Computed values

Compound; Method; Remark; Eth (thermochemical, 0 K) [eV]
gas-phase dissociative electron attachment e⁻ + AuMe → Au⁻ + CH3; ωB97M-V//ωB97X-D3(BJ); not checked against measurements; 0.64